InGa₃SbAs₃ [Amm2, #38] by DFT (PBEsol) (remark: without LO-TO splitting) => ω_max(Γ) 248 cm⁻¹
Mn2AuC [C2/m] by DFT (PBEsol) => magnetic moment 1.16 Bohr magnetons per atom
Ti₂TaC₃ [Immm, #71] by DFT-LDA => average DOS within approximately ±0.2 eV of the Fermi level 0.273 states/eV per atom
Sc₃VO₄Br₄ [Fmm2, #42] by rVV10 => magnetic moment 0.17 Bohr magnetons per atom
GaAlN₂ [P4/mmm, #123] by HSE06 hybrid DFT => computed lowest direct bandgap 3.679 eV
V₅Mo₂ [I4/mmm, #139], under an applied pressure of 10 GPa by DFT-LDA => average DOS within approximately ±0.2 eV of the Fermi level 1.132 states/eV per atom
ScGeSbTe₄ [R3m, #160] by rVV10 => bulk modulus K 35 GPa
In3AlP3Sb [R3m], +1.12% shear strain between [0001] and [11-20] by r2SCAN meta-GGA => lowest ω_opt(Γ) (< 0 if imaginary) 34.90 cm⁻¹
Al₂NiSi [P6₃/mmc, #194], constrained to the Mg₂NiSi lattice by r2SCAN meta-GGA => average DOS within approximately ±0.2 eV of the Fermi level 0.634 states/eV per atom
YScInN₃ [P3m1, #156] by DFT-LDA (remark: doubtful: it includes the strain energy of another functional's geometry) => formation energy from the elements -1.43 eV atom⁻¹
SnTiSe₂Te₂ [P3m1, #156] by rev-vdW-DF2 => volume 27.8 A^3/atom
Ba₄NaCuO₆ [C2/m, #12] by DFT (PBEsol) => Voigt–Reuss–Hill shear modulus 35.59 GPa, polycrystalline Young's modulus (Hill) 92.48 GPa, maximum phonon frequency at Γ (simulation cell) 590.9 cm⁻¹, ν_H 0.299, isotropic aggregate V_P 4.591 km/s, S-wave velocity of the polycrystalline material 2.458 km/s
Sn₃BiSbSe₆ [P312, #149] by DFT-LDA => S-wave velocity of the polycrystalline material 1.798 km/s, elastic-constant Debye temperature T_D 197.9 K
TiPd₃Si₈ [Pm-3m, #221] by r2SCAN meta-GGA => formation energy from the elements -0.08 eV atom⁻¹
Ta₂NbN₃ [Ima2, #46] by revTPSS (remark: doubtful: it includes the strain energy of another functional's geometry) => formation energy from the elements -1.15 eV atom⁻¹
InGa₃NAs₃ [Amm2, #38] by DFT (PBEsol) (remark: without LO-TO splitting) => ω_max(Γ) 449 cm⁻¹
Al3P2As [P3m1] by DFT (PBEsol) => m_e* 0.32 m_e
RbKNb₂O₆ [I4mm, #107] by DFT-LDA (remark: doubtful: it includes the strain energy of another functional's geometry) => formation energy from the elements -2.85 eV atom⁻¹
CsAu [Fm-3m] by PET-OMAD-S (machine-learned potential) (remark: without LO-TO splitting) => ω_max(Γ) 56 cm⁻¹
TaRuIrAl [Pmmm] by rMS-RPBEl => average DOS within approximately ±0.2 eV of the Fermi level 0.464 states/eV per atom, average v_F 4.963 10⁵ m/s
Rh₂FeAl [P4/mmm, #123] by MACE-MPA-0 (machine-learned potential) => lowest ω_opt(Γ) (< 0 if imaginary) 119.6 cm⁻¹
Ca₂YGa₃ [P4/mmm, #123] by revTPSS (remark: doubtful: it includes the strain energy of another functional's geometry) => formation energy from the elements -0.52 eV atom⁻¹
W₂IrRu [P4/mmm, #123] by DFT-LDA => average DOS within approximately ±0.2 eV of the Fermi level 0.752 states/eV per atom, average v_F 5.687 10⁵ m/s
AuInTe₄ [C2/m, #12], (001)-plane biaxial strain: +1.5% by DFT (PBEsol) => a-axis length 13.09 Å, b lattice parameter 4.283 Å, cell parameter along the c axis 7.296 Å, ρ_calc 8.103 g/cc, mean NN distance 2.827 Å, shortest In–neighbor distance in the first coordination shell 2.958 Å
MnP-type nickel monosilicide [Pnma, #62], -1% [100] uniaxial strain by r2SCAN meta-GGA => average DOS within approximately ±0.2 eV of the Fermi level 0.230 states/eV per atom, energy difference ΔE with respect to the unstrained lattice 0.715 meV per atom, uniaxial stress (tension positive) -1.737 GPa
Gd₃NiAg₂ [P4/mmm, #123] by DFT (PBEsol) => ρ_calc 9.442 g/cc, mean NN distance 3.022 Å, a-axis length 3.478 Å, cell parameter along the c axis 10.85 Å, average distance from the Gd site to its first coordination shell 3.228 Å
RbErTe₂ [R-3m, #166], constrained to the KErTe₂ lattice by DFT-LDA => average v_F 0.344 10⁵ m/s, spin polarisation near the Fermi level -94.46 %, largest single-site spin moment (m_max) 2.568 Bohr magnetons
chromium(II) oxide (CrO) [P4₂/mmc, #131] by HSE06 hybrid DFT (remark: not the ground state; doubtful; without LO-TO splitting) => ω_max(Γ) 665 cm⁻¹
Fe₃Si₄ [I4/mmm, #139] by PET-OMat-S (machine-learned potential) => bulk modulus K 182 GPa
LaFeF₆ [Fm-3m, #225], (110)-plane biaxial strain: -0.8% by CAM-B3LYP (remark: without LO-TO splitting) => ω_max(Γ) 626 cm⁻¹
TaTiMoRh [P4mm] by r2SCAN meta-GGA => ρ_0λ along c 36.30 10⁻¹⁶ Ω m²
TiPdGeSi [Pmn21] by vdW-DF-C09 (remark: doubtful: it includes the strain energy of another functional's geometry) => formation energy from the elements -0.44 eV atom⁻¹